First-principles data

r2SCAN meta-GGA run on (001) surface of Sb-containing Si at a relative H chemical potential of −0.28 eV finished: excess surface free energy per unit area = 0.603 J m-2, clearing potential Δμ_clear = -1.06 eV, distance in Δμ to the closest phase boundary = 0.12 eV, energy change upon segregation ΔE_seg = -1.43 eV
r2SCAN meta-GGA run on Si solute in (001)-oriented Ge (+2.5% strain) in contact with Bi at Δμ = −0.04 eV finished: excess surface free energy per unit area = 0.342 J m-2, clearing potential Δμ_clear = -0.766 eV, average surface stress τ_avg = -0.135 N/m, distance in Δμ to the closest phase boundary = 0.73 eV, energy change upon segregation ΔE_seg = 0.0743 eV
r2SCAN meta-GGA run on Sn solute in (001)-oriented Ge (−3% strain) in contact with Bi at Δμ = −0.25 eV finished: excess surface free energy per unit area = 0.640 J m-2, average surface stress τ_avg = -0.770 N/m, distance in Δμ to the closest phase boundary = 0.40 eV, energy change upon segregation ΔE_seg = -0.182 eV